Simulation summary

Crystal	Space group	Case	Method	Remark	Result
baddeleyite-type hafnium(IV) oxide	-	vacancy–S complex (v_O–S_O), O sites: CN = 3 to Hf, d_avg = 2.08 Å, and CN = 3 to Hf, d_avg = 2.08 Å, M = 0 μB (q = +2), 1 μB (q = +1), metastable at q = +1	HISS	it has rearranged away from the named sites; from an extrapolated curve; such barriers missed their lab check, and real ones can be far lower	classical capture barrier from the configuration-coordinate curves (electron capture at charge +2) 0.09 eV
2H-aluminium nitride	-	Mg atom occupying an Al lattice site, μ_tot(q = 0) = 1 μB, μ_tot(q = -1) = 0 μB	DD-r2SCAN	from an extrapolated curve; such barriers missed their lab check, and real ones can be far lower	classical capture barrier from the configuration-coordinate curves (hole capture at charge -1) 0.11 eV
4H-carborundum	-	Cl–As complex (Cl_C–As_Si), hh configuration (C at an h site, Si at an h site), magnetic moment 0 μB in charge state 0 and 1 μB in charge state -1	DD-r2SCAN	a lower electronic state was found; depends on the cell's size; the carrier changes its orbital on the way; from an extrapolated curve; such barriers missed their lab check, and real ones can be far lower	classical capture barrier from the configuration-coordinate curves (electron capture at charge 0) 0.04 eV
rutile titanium(IV) oxide	-	Mn atom occupying a Ti lattice site, μ_tot(q = 0) = 3 μB, μ_tot(q = -1) = 4 μB	DD-r2SCAN	depends on the cell's size; from an extrapolated curve; such barriers missed their lab check, and real ones can be far lower	classical capture barrier from the configuration-coordinate curves (electron capture at charge 0) 0.14 eV
zinc-blende gallium monoarsenide	F-43m, #216	vacancy–C complex (v_As–C_As), μ_tot(q = +1) = 1 μB, μ_tot(q = 0) = 0 μB	HISS	one charge is never the lowest (negative U); one vibration describes it poorly; such barriers missed their lab check, and real ones can be far lower	classical capture barrier from the configuration-coordinate curves (hole capture at charge 0) 0.09 eV
hexagonal lanthanum sesquioxide	-	C atom occupying an O lattice site, μ_tot(q = -1) = 1 μB, μ_tot(q = -2) = 0 μB	DD-r2SCAN	such barriers missed their lab check, and real ones can be far lower	classical capture barrier from the configuration-coordinate curves (electron capture at charge -1) 0.38 eV; Marcus capture barrier (electron capture at charge -1) 0.38 eV
wurtzite gallium mononitride	P6₃mc, #186	vacancy–Sc complex (v_Ga–Sc_Ga), μ_tot(q = -1) = 2 μB, μ_tot(q = -2) = 1 μB	DFT (r2SCAN)	the carrier moves to other atoms on the way, and a lower barrier may exist; such barriers missed their lab check, and real ones can be far lower	classical capture barrier from the configuration-coordinate curves (electron capture at charge -1) 0.51 eV; Marcus capture barrier (electron capture at charge -1) 0.28 eV
m-zirconium(IV) oxide	-	N atom occupying an O lattice site, 3-fold Zr-coordinated O site, mean distance 2.09 Å, total magnetic moment 1 μB for q = +4 and 0 μB for q = +3, metastable configuration for q = +4	hybrid DFT (HSE06)	it has rearranged away from the named sites; one charge is never the lowest (negative U); the spin is unsure; the host also self-traps holes; such barriers missed their lab check, and real ones can be far lower	classical capture barrier from the configuration-coordinate curves (hole capture at charge +3) 0.00 eV; Marcus capture barrier (hole capture at charge +3) 0.00 eV
β-gallium sesquioxide	C2/m, #12	Se atom occupying an O lattice site, 3-coordinate O site, mean O–Ga bond length 1.91 Å, spin-only moments 0 μB (charge +2) and 1 μB (charge +1)	DD-r2SCAN	a lower electronic state was found; one charge is never the lowest (negative U); one vibration describes it poorly; the host also self-traps holes; such barriers missed their lab check, and real ones can be far lower	classical capture barrier from the configuration-coordinate curves (hole capture at charge +1) 0.00 eV; Marcus capture barrier (hole capture at charge +1) 0.00 eV
alpha-quartz SiO2	P3221	interstitial B, net spin 1 μB at charge 0 and 0 μB at charge -1, in a metastable form at charge -1	hybrid DFT (HSE06)	one charge is never the lowest (negative U); a lower electronic state was found; one vibration describes it poorly; such barriers missed their lab check, and real ones can be far lower	classical capture barrier from the configuration-coordinate curves (electron capture at charge 0) 0.07 eV; Marcus capture barrier (electron capture at charge 0) 0.02 eV; Marcus capture barrier (hole capture at charge -1) 1.35 eV
alpha-aluminum(III) oxide	-	N atom occupying an O lattice site, μ_tot(q = 0) = 1 μB, μ_tot(q = -1) = 0 μB	hybrid DFT (HSE06)	such barriers missed their lab check, and real ones can be far lower	classical capture barrier from the configuration-coordinate curves (electron capture at charge 0) 2.30 eV; Marcus capture barrier (electron capture at charge 0) 2.28 eV; Marcus capture barrier (hole capture at charge -1) 0.34 eV
indium gallium zinc oxide	P2/m, #10	W–Sn complex (W_In–Sn_In), with cation order, pair on In (6×O, ⟨d⟩ = 2.19 Å) and In (6×O, ⟨d⟩ = 2.19 Å), m = 1 μB (q = +3), 2 μB (q = +2), metastable structure for q = +3	DFT (r2SCAN)	the pair isn't bound at some charges; from an extrapolated curve; such barriers missed their lab check, and real ones can be far lower	classical capture barrier from the configuration-coordinate curves (electron capture at charge +3) 0.05 eV; Marcus capture barrier (electron capture at charge +3) 0.05 eV; Marcus capture barrier (hole capture at charge +2) 0.09 eV
diamond cubic elemental silicon	Fd-3m, #227	N–B complex (N_Si–B_Si), μ_tot(q = 0) = 0 μB, μ_tot(q = -1) = 1 μB	hybrid DFT (HSE06)	from an extrapolated curve; such barriers missed their lab check, and real ones can be far lower	classical capture barrier from the configuration-coordinate curves (hole capture at charge -1) 1.90 eV
B4 zinc monoxide	-	Te atom occupying an O lattice site, μ_tot(q = +1) = 1 μB, μ_tot(q = 0) = 0 μB	hybrid DFT (HSE06)	such barriers missed their lab check, and real ones can be far lower	classical capture barrier from the configuration-coordinate curves (electron capture at charge +1) 0.44 eV; Marcus capture barrier (electron capture at charge +1) 0.46 eV; Marcus capture barrier (hole capture at charge 0) 0.03 eV